DFT results

N atom adsorbed on Rh(111) at a N precoverage of 6.0 nm⁻², 1.01 nm² cell by rev-vdW-DF2 (remark: this method missed its lab check on clean surfaces; the layer rearranges into a lower form than its reference) → formation energy (against NH3(g) and H2(g)) 1.15 eV, change in adsorption energy from the clean surface (positive if weaker) 0.80 eV
the reaction Mo(PhEt)2* → Mo(cyclo[C(CHCH3)CHCHCHCHCH])(PhEt)* + H* on Mo(110) precovered with 9.1 O per nm², 1.75 nm² cell, PhEt: ethylbenzene by optB88-vdW//rev-vdW-DF2 (remark: the same calculation in rev-vdW-DF2 missed its lab check on clean surfaces' barriers; includes a transfer of charge that depends on the cell, and is probably overstated) → activation barrier from the adsorbed reactant 1.10 eV
Ga adatom on a free-standing 1T-ZrS2 monolayer containing a single top-layer S vacancy by r2SCAN+rVV10 (remark: not checked against measurements) → barrier to pass through the sheet from where it lands (from above) 2.20 eV, barrier to pass through the sheet from where it lands (from below) 2.09 eV
star-C4 adsorbed on Ru(10-15), star-C4: three bare carbon atoms around a fourth by rev-vdW-DF2 (remark: this method missed its lab check) → formation energy (against CH4(g) and H2(g)) 6.04 eV
gaseous Ir(MeCp)2, name: bis(methylcyclopentadienyl)iridium by ωB97M-V without VV10//ωB97X-D3(BJ) (remark: not checked against measurements) → mean static electronic polarizability 25.1 Å³
non-crystalline In–Ga–Zn oxide with [In]:[Ga]:[Zn] = 4:1:1, O atom (of a hydroxyl; neighbours In at 2.20 Å (which has 6 O), Zn at 2.23 Å (4 O), In at 2.33 Å (6 O); H at 0.974 Å; 0.97 Å from the defect) at interstitial H (charge +1; as a hydroxyl; nearest metals In at 2.6 Å, Zn at 2.6 Å, In at 2.7 Å, In at 2.8 Å and Ga at 3.2 Å), 1 eV broadening, energy scale calibrated to ZnO's measured peak by r2SCAN with half a core hole (remark: such values missed their lab check; a learned potential made the glass) → onset of the O K-edge absorption (where the cross-section reaches 0.25 Mb) 533.42 eV, centroid of the O K-edge absorption (over 528 to 548 eV) 539.53 eV, peak energy of the O K-edge absorption (1st of 3 peaks) 536.4 eV, peak energy of the O K-edge absorption (2nd of 3 peaks) 539.8 eV, peak energy of the O K-edge absorption (3rd of 3 peaks) 546.5 eV
BBB(ads) → B2(ads) + B(ads) on Ni-terminated δ-Ni2Si(100) (axes b < a < c) by r2SCAN+rVV10//rev-vdW-DF2 (remark: not checked against measurements) → reaction energy (each species adsorbed separately) 0.40 eV
gas-phase dissociative electron attachment e⁻ + GaMe(OH)2 → Ga(OH)2 + CH3⁻ by PBE0-D3(BJ)//ωB97X-D3(BJ) (remark: not checked against measurements) → thermochemical threshold energy at 0 K 3.21 eV